Simulation summary

transition-state theory on r²SCAN+rVV10 run on amorphous HfO2 with 6.7 F per nm², reaction F* + HfCl4 → Cl* + HfFCl3 at a full inhibitor layer of aniline (bound by aniline → aniline*; 3.3 per nm²), 1.19 nm² cell, gas at 10 Pa (remark: not checked against measurements; from a constrained structure, not a true saddle; one patch of a glass that a learned potential made; the slab has a lower form; the top may be a constrained point on the way into the layer; with estimated vibrations) finished: log10 of the site-normalised net rate (s⁻¹) at 150 °C, parallel reactions not considered = -0.9, log10 of the site-normalised net rate (s⁻¹) at 250 °C, parallel reactions not considered = -1.0, log10 of the site-normalised net rate (s⁻¹) at 350 °C, parallel reactions not considered = -0.9
transition-state theory on optB88-vdW//r²SCAN+rVV10 run on clean TiN(100), H2 adsorbed on a full inhibitor layer of N,N-dimethylaniline (bound by PhNMe2 → C8H10N* + ½ H2; 2.2 per nm²), 1.78 nm² cell (remark: r2SCAN+rVV10 missed its lab check on layers' densities and losses) finished: Arrhenius Ea for molecular desorption at 250 °C = 0.01 eV, log10 of the first-order rate constant for molecular desorption in s⁻¹ at 150 °C = 12.5, log10 of the first-order rate constant for molecular desorption in s⁻¹ at 250 °C = 12.5, log10 of the first-order rate constant for molecular desorption in s⁻¹ at 350 °C = 12.6, log10 of the first-order rate constant for molecular desorption in s⁻¹ at 450 °C = 12.5